Calculations on S diffusion along the coincidence interface of Cu(111) with β-Si3N4(0001) (matched at 9:1 surface cells, rotated by 0°, Si3N4 strained by -0.3% and -0.3%) with RPBE (remark: the same calculation in r2SCAN missed its lab check; an idealized interface) yield a migration barrier of the pair of substitutional S and a vacancy on Cu sites (along [-101]) of 1.73 eV and a migration barrier of the pair of substitutional S and a vacancy on Cu sites (along [1-21]) of 1.73 eV. Calculations on an In atom (with a share of the trapped electrons; neighbours O at 2.05, 2.18, 2.23 and 2.25 Å; nearest metal In at 2.88 Å; 5.35 Å from the defect) at interstitial H (charge -1; as a hydroxyl; nearest metals Zn at 2.3 Å, Zn at 2.5 Å, In at 2.8 Å, In at 2.8 Å and Zn at 2.9 Å) in a-In–Ga–Zn–O with cation ratio In:Ga:Zn = 3:1:2 with LAK on r²SCAN geometries (remark: such values missed their lab check, which had only other elements; a learned potential made the glass; it may ionize in a larger cell; metals trap two of the electrons, and in HSE06 such forms are almost never as stable as charge +1; the sign means little, as η is near 1) yield a quadrupole coupling C_Q of ¹¹⁵In of -252 MHz and a field-gradient asymmetry η of 0.84. With RPBE, we obtain for the Σ37 (750)[001] symmetric tilt grain boundary in bcc W (remark: the same calculation in r2SCAN missed its lab check) a grain boundary energy of 2.076 J/m². Calculations on the etch step H(g) → H (on the site's neighbour Si), with none of the surface's bonds parted (the first reaction of H• near the Si-Si back bond of (*Si)2SiH2; once the site has reacted with 1 H2) on Si0.5Ge0.5(100)-(2×1), with one H on each dimer atom (at a site with one Si that starts bonded to Si at 2.35, Si at 2.36, Si at 2.39 and Ge at 2.41 Å, 1.22 nm² cell) with r²SCAN+rVV10 (remark: its k-points omit Γ, so the gap may be too wide; one random arrangement of the alloy) yield a highest occupied level of the slab (before the step, relative to vacuum) of -5.07 eV and a lowest unoccupied level of the slab (before the step, relative to vacuum) of -3.31 eV.